Relaxed structures from a DFT study of these cases:
- C on O's site with added H near the interface of amorphous Al2O3 on amorphous InGaZnO4
- C on O's site near the interface of amorphous Al2O3 on amorphous InGaZnO4

They can include metastable forms and reference structures, such as a clean host or a free molecule. Learned potentials proposed many of the starting structures, and made any amorphous part.

A periodic cell (Al52CGa20HIn20O157Zn20, charge +5), relaxed in r2SCAN:
271
Lattice="11 0 0 0 11 0 0 0 25.6374" pbc="T T T"
Ga 5.102 4.738 0.1
O 0.358 9.991 0.267
Ga 8.397 3.999 0.381
O 7.721 9.252 0.368
In 2.351 3.809 0.474
Zn 3.656 0.404 0.718
O 5.733 2.98 0.889
In 10.92 6.152 0.989
Zn 7.372 0.057 1.056
O 1.233 7.8 1.087
In 9.62 8.989 1.064
O 3.829 5.399 1.246
In 3.238 7.383 1.151
O 8.966 5.516 1.251
O 3.103 2.139 1.585
O 8.984 2.76 1.577
O 0.423 1.064 1.741
Zn 10.883 2.952 1.653
O 3.425 9.523 1.677
H 6.611 7.516 1.823
Zn 1.555 9.81 1.826
O 5.612 0.254 2.014
O 0.895 4.529 2.145
Ga 5.767 2.039 2.437
C 5.981 6.938 2.518
O 8.89 10.582 2.457
O 9.888 7.557 2.626
O 4.845 7.405 2.832
O 6.435 5.855 2.972
Ga 10.473 0.33 3.12
Zn 8.735 6.007 3.222
Ga 2.918 2.028 3.391
In 4.54 9.974 3.422
Zn 8.764 2.886 3.512
O 0.568 9.798 3.509
O 7.17 1.873 3.627
O 1.579 6.814 3.579
O 4.688 2.693 3.806
Ga 1.509 4.915 3.873
Ga 0.158 7.96 3.911
O 3.061 0.332 4.031
Zn 5.2 4.704 4.139
O 6.376 9.406 4.166
O 1.681 2.999 4.272
O 9.379 4.491 4.302
In 7.783 10.973 4.385
O 10.006 1.466 4.469
O 3.374 5.085 4.521
Zn 3.309 6.988 4.533
O 3.4 8.811 4.996
Zn 1.888 10.12 5
O 8.107 6.851 5.159
Ga 5.699 2.31 5.475
Zn 0.055 2.95 5.519
O 6.378 4.052 5.504
In 6.436 7.951 5.574
O 0.924 4.902 5.724
O 10.977 8 5.698
O 9.068 10.1 5.768
O 6.613 0.812 5.942
In 8.427 4.868 6.1
O 4.931 6.737 6.232
In 2.777 3.894 6.277
O 4.115 2.208 6.5
In 9.12 8.2 6.732
O 1.081 10.653 6.685
Zn 0.482 6.422 6.776
In 10.017 0.568 6.942
O 9.637 2.716 6.996
Zn 2.739 0.866 7.112
O 1.398 2.476 7.078
In 3.8 8.264 7.122
O 9.627 6.185 7.449
O 4.199 10.324 7.371
Zn 5.63 5.31 7.55
O 7.01 8.685 7.522
O 1.849 7.614 7.657
In 6.408 10.841 7.754
O 3.945 4.415 7.917
O 7.423 4.523 7.889
Ga 0.937 9.247 7.899
O 8.409 0.404 8.344
O 10.213 8.923 8.459
O 6.018 1.886 8.612
In 8.024 2.594 8.559
Ga 4.356 2.697 8.555
In 0.249 3.102 8.745
O 10.912 0.993 9.086
O 3.309 1.139 9.094
Zn 8.635 5.531 9.099
O 4.201 8.322 9.192
Ga 3.901 10.216 9.315
O 5.831 6.111 9.354
O 1.963 9.737 9.386
O 9.482 3.824 9.648
Zn 2.221 7.625 9.735
In 6.307 8.139 9.702
O 5.778 10.365 9.797
Zn 1.559 0.554 9.993
O 1.683 3.864 9.997
Ga 9.982 7.931 10.077
O 8.275 7.135 10.158
In 9.365 0.219 10.339
O 0.443 6.899 10.344
O 4.497 3.408 10.378
Ga 4.672 5.269 10.489
Zn 6.024 1.336 10.584
O 7.918 1.751 10.597
O 3.148 6.368 10.848
Ga 2.852 2.969 11.209
O 9.698 9.371 11.199
O 2.111 1.35 11.611
In 1.178 5.296 11.596
In 9.132 3.009 11.729
O 3.365 9.385 11.821
Zn 7.461 6.38 12.022
Ga 4.184 7.515 12.033
O 5.859 8.474 11.994
O 5.379 5.927 12.125
O 10.105 0.991 12.207
O 5.158 1.214 12.262
O 10.989 3.588 12.278
O 8.08 4.648 12.408
Zn 4.952 10.329 12.471
O 2.777 4.151 12.585
Ga 0.823 1.223 12.903
Ga 9.755 8.981 13.005
O 8.248 7.824 13.211
O 0.489 8.304 13.309
Ga 2.226 9.162 13.304
Zn 4.28 4.831 13.499
O 3.155 7.403 13.519
O 0.465 5.614 13.556
Ga 5.928 1.99 13.713
O 7.809 2.183 13.69
Ga 6.63 8.467 13.819
O 1.41 10.761 13.883
O 5.837 3.792 14
Al 7.665 4.104 14.043
Al 10.987 3.988 14.064
O 6.191 10.223 14.114
O 0.526 2.253 14.382
O 9.471 10.091 14.439
Al 0.574 7.003 14.532
In 9.328 1.206 14.822
O 9.335 3.843 14.823
O 7.332 5.627 15.005
O 2.967 9.255 15.146
O 5.625 7.638 15.246
Al 3.497 7.52 15.337
O 5.299 1.479 15.434
O 4.008 5.699 15.354
O 10.099 7.318 15.424
O 1.834 6.772 15.701
Al 1.763 10.436 15.658
Al 6.166 10.962 15.727
O 2.96 3.385 15.846
Al 5.708 5.736 15.841
O 0.592 4.25 15.897
Al 8.584 6.543 15.915
Al 9.699 9.04 15.858
Al 1.281 2.502 16.096
Al 2.311 5.054 16.087
O 7.849 0.345 16.203
O 8.089 8.304 16.249
O 2.127 0.983 16.33
O 0.269 9.668 16.43
Al 4.501 2.764 16.452
O 10.436 1.964 16.617
Al 9.762 3.707 16.652
O 5.645 4.126 16.802
O 5.446 9.783 16.825
Al 6.441 8.248 16.911
O 8.881 5.264 17.102
O 8.042 2.924 17.195
O 3.773 7.675 17.28
O 6.554 6.419 17.374
Al 7.235 4.439 17.559
Al 7.941 1.261 17.712
Al 4.032 9.331 17.776
O 2.535 10.138 17.771
O 2.227 5.279 17.868
O 4.182 1.917 18.019
O 1.471 2.618 18.063
Al 2.482 1.05 18.165
Al 0.772 9.521 18.158
Al 2.578 6.914 18.38
O 6.508 0.645 18.54
O 10.342 3.738 18.479
Al 10.807 1.904 18.627
O 1.153 7.877 18.74
O 6.746 8.537 18.675
O 0.637 0.198 18.812
O 9.24 1.025 18.845
Al 1.155 4.277 18.891
O 10.101 9.12 18.902
Al 7.185 6.826 19.104
O 7.418 4.765 19.3
O 8.921 6.764 19.312
Al 5.304 1.685 19.364
Al 9.368 5 19.395
O 4.485 9.397 19.55
Al 6.338 10.04 19.647
O 0.178 5.708 19.75
Al 10.514 7.5 19.677
Al 9.527 10.539 19.742
O 3.486 6.767 19.899
O 2.824 0.871 20
O 0.411 2.032 20.396
O 2.173 4.104 20.388
O 6.006 6.466 20.391
O 7.942 10.361 20.412
O 6 2.889 20.524
Al 1.103 0.297 20.595
O 5.379 0.485 20.709
Al 4.843 7.806 20.664
Al 6.188 4.71 20.797
Al 3.701 10.557 20.81
O 2.08 9.628 20.887
O 9.535 4.489 21.064
Al 2.973 5.535 21.063
O 10.47 10.544 21.208
O 6.132 8.916 21.316
Al 1.505 2.834 21.494
O 10.31 7.374 21.584
Al 10.986 5.563 21.668
O 4.453 4.793 21.783
Al 6.543 1.675 21.858
O 1.679 6.425 21.94
Al 7.534 9.729 21.947
Al 1.944 8.227 21.972
O 3.785 7.92 22.181
O 7.153 4.82 22.349
O 1.228 0.712 22.422
O 8.231 2.224 22.379
O 2.966 2.434 22.527
Al 8.755 4.007 22.507
O 0.645 3.919 22.557
O 3.834 10.713 22.653
O 6.8 0.096 22.846
Al 10.948 10.549 22.867
Al 4.25 3.499 22.96
O 5.688 2.503 23.238
O 8.628 9.1 23.166
Al 2.687 0.872 23.334
O 9.962 5.526 23.316
Al 9.565 7.323 23.291
O 0.923 9.064 23.277
Al 5.292 10.568 23.595
Al 6.752 5.724 23.779
Al 4.326 7.737 23.83
Al 8.796 1.644 23.977
O 7.865 6.993 24.032
O 5.663 8.922 24.143
O 10.193 0.564 24.18
Al 0.039 4.152 24.172
O 9.274 3.405 24.324
O 5.164 6.269 24.336
Al 7.406 8.619 24.436
O 3.935 3.758 24.678
O 2.896 8.042 24.802
O 2.199 0.568 24.976
O 4.961 0.605 24.955
Al 5.934 2.063 24.971
O 10.36 7.711 24.959
Al 1.053 8.486 24.972
O 6.883 4.58 25.122
O 7.57 1.402 25.218
O 1.057 5.23 25.153
O 0.583 2.716 25.336
Al 0.527 0.859 25.522

A periodic cell (Al52CGa20HIn20O157Zn20, charge +4, net moment 1 μB), relaxed in r2SCAN:
271
Lattice="11 0 0 0 11 0 0 0 25.6374" pbc="T T T"
Ga 5.099 4.732 0.102
O 0.358 9.994 0.255
Ga 8.394 4.009 0.389
O 7.724 9.252 0.365
In 2.346 3.815 0.476
Zn 3.663 0.403 0.726
O 5.728 2.978 0.877
In 10.917 6.153 0.993
Zn 7.38 0.056 1.075
O 1.222 7.804 1.077
In 9.625 8.989 1.072
O 3.819 5.396 1.234
In 3.224 7.384 1.171
O 8.96 5.525 1.252
O 3.102 2.144 1.581
O 8.984 2.759 1.567
O 0.419 1.063 1.74
Zn 10.882 2.952 1.668
O 3.42 9.52 1.674
H 6.611 7.497 1.805
Zn 1.554 9.822 1.825
O 5.587 0.257 1.977
O 0.897 4.533 2.135
Ga 5.759 2.034 2.429
O 8.896 10.579 2.445
C 5.983 6.918 2.501
O 9.902 7.549 2.625
O 4.85 7.387 2.821
O 6.436 5.832 2.946
Ga 10.473 0.328 3.127
Zn 8.743 6.008 3.241
Ga 2.915 2.033 3.39
In 4.536 9.978 3.425
Zn 8.757 2.876 3.513
O 0.568 9.797 3.505
O 7.175 1.845 3.594
O 1.607 6.819 3.554
O 4.689 2.688 3.802
Ga 1.521 4.921 3.865
Ga 0.177 7.954 3.908
O 3.051 0.336 4.026
Zn 5.215 4.703 4.142
O 6.378 9.395 4.143
O 1.671 3.007 4.258
O 9.407 4.471 4.296
In 7.779 10.956 4.385
O 10.005 1.466 4.472
O 3.385 5.078 4.512
Zn 3.331 6.984 4.54
O 3.393 8.815 4.99
Zn 1.883 10.121 5.006
O 8.117 6.828 5.137
Ga 5.694 2.306 5.476
Zn 0.049 2.972 5.505
O 6.402 4.032 5.484
In 6.451 7.947 5.577
O 0.936 4.921 5.715
O 10.991 8.001 5.694
O 9.068 10.097 5.77
O 6.609 0.809 5.938
In 8.438 4.855 6.096
O 4.93 6.729 6.229
In 2.779 3.917 6.284
O 4.112 2.225 6.502
In 9.128 8.198 6.728
O 1.079 10.667 6.692
Zn 0.492 6.428 6.784
In 10.011 0.583 6.93
O 9.632 2.74 6.995
Zn 2.732 0.88 7.106
O 1.395 2.497 7.073
In 3.806 8.274 7.112
O 9.635 6.184 7.45
O 4.195 10.34 7.375
O 7.012 8.688 7.545
Zn 5.631 5.332 7.556
O 1.852 7.622 7.67
In 6.408 10.843 7.758
O 3.948 4.428 7.933
O 7.416 4.532 7.887
Ga 0.941 9.259 7.905
O 8.409 0.417 8.348
O 10.217 8.924 8.467
O 6.015 1.894 8.612
In 8.02 2.602 8.556
Ga 4.354 2.706 8.553
In 0.243 3.122 8.735
O 10.901 1.021 9.113
O 3.299 1.162 9.094
Zn 8.629 5.544 9.088
O 4.202 8.33 9.192
Ga 3.895 10.228 9.308
O 5.843 6.114 9.371
O 1.964 9.751 9.397
O 9.476 3.837 9.653
Zn 2.23 7.626 9.729
In 6.314 8.15 9.683
O 5.756 10.389 9.819
Zn 1.556 0.572 9.984
O 1.679 3.869 10.004
Ga 9.988 7.935 10.077
O 8.284 7.133 10.176
In 9.358 0.227 10.349
O 4.5 3.409 10.389
O 0.452 6.911 10.366
Ga 4.675 5.271 10.49
Zn 6.013 1.352 10.582
O 7.912 1.759 10.608
O 3.151 6.368 10.853
Ga 2.849 2.97 11.207
O 9.705 9.377 11.208
O 2.107 1.351 11.617
In 1.18 5.299 11.595
In 9.13 3.029 11.715
O 3.365 9.378 11.836
Zn 7.463 6.382 12.002
Ga 4.183 7.517 12.034
O 5.859 8.474 12.005
O 5.377 5.928 12.135
O 10.081 0.996 12.26
O 5.151 1.219 12.27
O 10.986 3.589 12.282
O 8.072 4.65 12.421
Zn 4.967 10.329 12.442
O 2.77 4.145 12.594
Ga 0.821 1.224 12.905
Ga 9.753 8.971 13.007
O 8.25 7.813 13.224
O 0.49 8.303 13.324
Ga 2.227 9.16 13.309
Zn 4.276 4.836 13.491
O 3.157 7.396 13.528
O 0.472 5.611 13.564
Ga 5.915 1.996 13.719
O 7.791 2.189 13.707
Ga 6.626 8.462 13.814
O 1.407 10.76 13.889
O 5.826 3.797 14.021
Al 7.662 4.097 14.05
Al 10.991 3.986 14.065
O 6.195 10.219 14.115
O 0.543 2.258 14.385
O 9.471 10.078 14.444
Al 0.578 6.999 14.539
In 9.33 1.196 14.788
O 9.339 3.842 14.825
O 7.335 5.613 15.024
O 2.963 9.25 15.157
Al 3.497 7.514 15.34
O 5.628 7.63 15.251
O 5.296 1.473 15.442
O 4.005 5.694 15.364
O 10.104 7.309 15.435
O 1.834 6.769 15.713
Al 1.758 10.433 15.657
Al 6.171 10.958 15.723
Al 5.706 5.726 15.841
O 2.96 3.379 15.855
O 0.593 4.247 15.906
Al 8.588 6.537 15.92
Al 9.7 9.032 15.861
Al 1.281 2.497 16.097
Al 2.312 5.049 16.092
O 7.854 0.343 16.196
O 2.127 0.976 16.335
O 8.094 8.295 16.26
O 0.269 9.663 16.437
Al 4.501 2.76 16.456
O 10.435 1.957 16.614
Al 9.763 3.7 16.65
O 5.641 4.121 16.814
O 5.449 9.78 16.824
Al 6.441 8.241 16.909
O 8.887 5.261 17.113
O 8.042 2.924 17.196
O 3.776 7.671 17.284
O 6.552 6.412 17.38
Al 7.235 4.44 17.56
Al 7.948 1.258 17.702
Al 4.032 9.328 17.773
O 2.536 10.135 17.781
O 2.23 5.272 17.874
O 4.182 1.912 18.023
O 1.471 2.612 18.065
Al 2.483 1.046 18.167
Al 0.774 9.517 18.163
Al 2.578 6.909 18.379
O 6.515 0.643 18.534
O 10.343 3.731 18.48
Al 10.807 1.899 18.624
O 1.152 7.87 18.739
O 6.745 8.533 18.674
O 0.633 0.194 18.814
O 9.24 1.022 18.844
Al 1.154 4.27 18.893
O 10.103 9.117 18.909
Al 7.184 6.824 19.105
O 7.417 4.763 19.301
O 8.92 6.763 19.315
Al 5.314 1.683 19.359
Al 9.367 4.998 19.391
O 4.484 9.393 19.547
Al 6.337 10.038 19.645
O 0.177 5.704 19.747
Al 10.513 7.496 19.68
Al 9.529 10.539 19.745
O 3.485 6.763 19.899
O 2.818 0.868 20
O 0.41 2.029 20.395
O 2.169 4.099 20.391
O 6.005 6.464 20.391
O 7.942 10.357 20.408
O 6.006 2.885 20.52
Al 1.102 0.295 20.596
O 5.377 0.482 20.698
Al 4.841 7.803 20.665
Al 6.188 4.709 20.798
Al 3.698 10.554 20.804
O 2.077 9.622 20.88
O 9.533 4.483 21.059
Al 2.971 5.53 21.062
O 10.47 10.547 21.211
O 6.131 8.915 21.31
Al 1.503 2.825 21.499
O 10.311 7.372 21.582
Al 10.984 5.557 21.668
O 4.454 4.788 21.774
Al 6.547 1.679 21.859
O 1.678 6.422 21.936
Al 7.531 9.729 21.945
Al 1.944 8.226 21.975
O 3.785 7.917 22.181
O 7.155 4.821 22.346
O 1.236 0.717 22.419
O 8.234 2.223 22.377
O 2.972 2.431 22.523
Al 8.758 4.01 22.509
O 0.641 3.914 22.558
O 3.83 10.705 22.641
O 6.791 0.097 22.835
Al 10.954 10.555 22.871
Al 4.25 3.501 22.961
O 5.694 2.513 23.234
O 8.624 9.102 23.161
Al 2.696 0.872 23.339
O 9.956 5.522 23.306
Al 9.564 7.322 23.291
O 0.928 9.069 23.272
Al 5.287 10.564 23.586
Al 6.751 5.725 23.779
Al 4.323 7.735 23.835
Al 8.796 1.648 23.981
O 7.864 6.994 24.024
O 5.663 8.923 24.137
O 10.194 0.57 24.174
Al 0.036 4.145 24.177
O 9.269 3.408 24.321
O 5.163 6.267 24.323
Al 7.407 8.62 24.438
O 3.928 3.766 24.67
O 2.893 8.037 24.802
O 4.933 0.619 24.923
O 10.36 7.713 24.942
O 2.197 0.571 24.975
Al 5.932 2.057 24.967
Al 1.052 8.488 24.971
O 6.883 4.585 25.121
O 1.048 5.233 25.146
O 7.562 1.387 25.208
O 0.579 2.716 25.333
Al 0.527 0.861 25.526

A periodic cell (Al52CGa20HIn20O157Zn20, charge +7), relaxed in r2SCAN:
271
Lattice="11 0 0 0 11 0 0 0 25.6374" pbc="T T T"
Ga 9.405 2.898 0.075
In 2.096 3.408 0.171
Al 0.884 0.722 0.262
O 1.015 9.97 0.265
Zn 3.881 0.913 0.807
O 1.49 7.369 0.805
O 7.065 8.65 0.83
O 9.084 4.648 0.882
In 10.802 5.972 0.962
Ga 7.199 4.589 1.088
O 6.303 2.912 1.239
In 9.061 8.755 1.272
O 4.165 6.238 1.374
O 3.179 2.491 1.713
Zn 2.013 9.082 1.736
O 9.543 2.137 1.852
O 4.002 8.455 1.854
O 1.016 4.558 2.036
Zn 5.8 9.51 1.978
O 0.993 0.887 2.057
C 4.367 7.22 2.145
O 4.941 0.185 2.34
Zn 0.27 2.771 2.349
H 1.744 6.886 2.436
Ga 5.887 1.781 2.55
O 9.83 7.145 2.586
O 6.927 5.25 2.739
O 9.148 10.183 2.698
Ga 10.692 0.127 3.098
O 4.952 7.019 3.275
O 0.79 9.467 3.298
O 1.621 6.802 3.423
Ga 2.942 1.956 3.47
Zn 8.815 2.727 3.501
Zn 8.593 5.826 3.481
O 7.301 1.631 3.674
Zn 5.413 4.667 3.832
Ga 1.685 4.829 3.765
Ga 0.026 7.832 3.845
O 4.749 2.542 3.859
O 1.473 2.937 4.052
O 6.278 9.405 4.062
O 9.513 4.264 4.389
O 3.484 4.941 4.403
In 7.925 10.816 4.378
O 2.848 0.463 4.567
O 10.145 1.136 4.574
Zn 3.464 6.88 4.62
In 4.597 10.449 4.947
Zn 1.677 9.865 5.012
O 8.119 6.716 5.218
O 3.271 8.704 5.161
In 6.401 7.775 5.354
Ga 5.658 2.361 5.546
Zn 0.012 3.076 5.487
O 6.419 4.025 5.486
O 1.091 5.038 5.588
O 10.913 7.954 5.611
O 6.255 0.597 5.765
O 8.942 10.001 5.921
In 8.469 4.685 6.176
O 4.902 6.657 6.206
In 2.837 4.044 6.33
O 4.059 2.27 6.525
O 1.024 10.611 6.688
In 10.045 0.59 6.825
Zn 0.489 6.425 6.773
In 9.053 8.091 6.801
O 9.561 2.756 6.929
Zn 2.53 0.993 6.963
O 1.344 2.644 7
In 3.793 8.099 7.227
O 4.324 10.198 7.175
O 9.672 6.09 7.445
O 6.944 8.576 7.384
Zn 5.678 5.31 7.546
O 1.789 7.604 7.699
In 6.535 10.744 7.7
O 3.986 4.446 7.966
O 7.415 4.515 7.957
Ga 0.896 9.25 7.951
O 8.453 0.437 8.261
O 6.037 1.842 8.491
Ga 4.378 2.672 8.53
O 10.177 8.872 8.477
In 8.029 2.59 8.59
In 0.267 3.131 8.775
O 3.291 1.089 8.922
O 10.96 1.014 8.992
Zn 8.658 5.519 9.14
O 4.183 8.382 9.227
Ga 3.922 10.262 9.188
O 5.788 6.176 9.304
O 1.966 9.761 9.37
O 9.499 3.808 9.664
In 6.3 8.154 9.749
O 5.806 10.369 9.691
Zn 2.178 7.709 9.833
Zn 1.583 0.575 9.985
O 1.701 3.917 9.993
O 8.264 7.134 10.149
Ga 9.962 7.932 10.132
In 9.415 0.227 10.258
O 4.524 3.409 10.335
Ga 4.663 5.294 10.445
O 0.432 6.925 10.407
Zn 6.055 1.268 10.529
O 7.924 1.726 10.563
O 3.153 6.397 10.828
Ga 2.889 3.031 11.2
O 9.668 9.405 11.19
O 2.138 1.42 11.562
In 1.176 5.318 11.633
In 9.128 2.983 11.757
O 3.357 9.426 11.772
Ga 4.197 7.555 12.003
O 5.859 8.537 11.966
O 10.15 1.027 12.058
O 5.406 5.97 12.067
Zn 7.477 6.406 12.055
O 5.17 1.249 12.195
O 0.018 3.571 12.319
O 8.156 4.69 12.409
Zn 4.889 10.383 12.502
O 2.807 4.21 12.571
Ga 0.801 1.367 12.836
Ga 9.744 9.074 13.013
O 8.258 7.888 13.193
Ga 2.198 9.21 13.233
O 0.463 8.365 13.308
Zn 4.321 4.894 13.474
O 3.15 7.458 13.468
Ga 5.97 2.041 13.627
O 7.86 2.216 13.64
O 0.393 5.661 13.563
O 1.403 10.851 13.742
Ga 6.653 8.554 13.792
O 5.879 3.841 13.931
Al 7.679 4.176 14.041
Al 10.934 4.033 14.101
O 6.194 10.305 14.08
O 0.41 2.248 14.409
Al 0.542 7.065 14.532
O 9.437 10.167 14.452
In 9.316 1.263 14.899
O 9.293 3.883 14.881
O 7.351 5.718 14.985
O 2.954 9.352 15.059
O 5.636 7.739 15.207
O 5.306 1.57 15.337
O 4.035 5.787 15.292
Al 3.51 7.62 15.273
O 10.115 7.395 15.494
Al 1.747 10.563 15.489
O 1.857 6.844 15.64
Al 6.154 0.064 15.686
O 2.948 3.451 15.723
Al 5.724 5.849 15.816
O 0.579 4.302 15.884
Al 8.576 6.626 15.949
Al 9.714 9.134 15.896
Al 2.332 5.118 15.983
Al 1.266 2.57 16.084
O 8.087 8.396 16.236
O 7.804 0.446 16.255
O 2.104 1.048 16.276
Al 4.509 2.868 16.343
O 0.305 9.837 16.335
O 10.391 2.016 16.679
Al 9.701 3.745 16.705
O 5.648 4.234 16.735
O 5.458 9.901 16.808
Al 6.436 8.356 16.875
O 8.861 5.328 17.147
O 3.829 7.796 17.201
O 8.005 2.997 17.275
O 6.561 6.531 17.357
Al 7.183 4.513 17.593
O 2.268 5.348 17.75
Al 7.872 1.341 17.786
Al 4.071 9.432 17.777
O 2.61 10.267 17.807
O 4.163 2.029 17.86
O 1.456 2.704 18.017
Al 2.51 1.143 18.106
Al 0.836 9.728 18.053
Al 2.592 6.996 18.209
O 1.182 8.014 18.438
O 10.29 3.758 18.528
O 6.409 0.782 18.62
Al 10.772 1.942 18.619
O 6.745 8.678 18.649
O 10.094 9.294 18.669
O 0.753 0.37 18.81
Al 1.164 4.371 18.753
O 9.178 0.991 18.92
Al 7.182 6.961 19.082
O 8.932 6.923 19.247
O 7.377 4.885 19.329
Al 9.355 5.14 19.344
Al 10.599 7.638 19.295
Al 4.947 1.723 19.425
O 0.18 5.799 19.526
Al 6.339 10.233 19.544
O 4.572 9.499 19.596
O 3.467 6.843 19.753
Al 9.355 10.444 19.777
O 3.227 1.046 19.913
O 2.243 4.213 20.212
O 0.451 2.125 20.438
O 5.972 6.639 20.351
O 5.726 3.036 20.469
Al 0.948 0.409 20.649
Al 4.717 7.902 20.612
O 7.814 10.05 20.582
O 5.492 0.504 20.846
Al 6.081 4.862 20.77
O 1.983 9.94 20.848
Al 2.954 5.651 20.948
Al 3.7 10.596 20.915
O 10.923 7.834 21.012
O 9.47 4.872 21.106
O 10.364 10.652 21.171
Al 1.495 3.123 21.385
Al 0.025 5.995 21.441
Al 6.323 1.876 21.749
Al 1.561 8.33 21.706
O 4.4 4.992 21.808
O 1.759 6.496 21.903
O 3.458 8.315 21.86
O 5.76 8.774 21.938
O 8.069 2.247 22.099
Al 7.258 9.602 22.177
Al 8.621 3.941 22.295
O 0.653 4.296 22.3
O 7.067 4.886 22.332
O 2.828 2.639 22.527
O 1.127 0.704 22.566
Al 10.846 10.525 22.846
O 3.888 10.97 22.831
O 6.912 0.205 23.02
Al 4.134 3.708 23
O 5.531 2.616 23.234
O 10.279 6.33 23.173
Al 2.605 1.074 23.314
Al 4.384 8.385 23.344
O 0.652 8.998 23.258
Al 8.403 1.157 23.516
O 8.081 8.763 23.483
Al 10.905 4.771 23.734
Al 6.599 5.664 23.841
Al 5.345 0.016 23.878
O 9.458 3.811 23.887
Al 9.219 7.457 23.917
O 9.747 0.196 23.978
O 5.345 6.937 24.061
O 2.866 8.141 24.406
O 5.394 9.387 24.485
O 3.589 4.319 24.609
O 7.797 6.675 24.67
Al 6.703 8.178 24.754
Al 1.11 8.5 24.904
O 7.917 2.01 24.965
O 6.422 4.429 25.043
O 2.444 1.16 25.08
Al 6.223 2.608 25.05
O 1 5.106 25.059
In 3.146 6.279 25.128
O 5.308 1.081 25.231
O 10.181 7.898 25.382
O 0.232 2.351 25.513
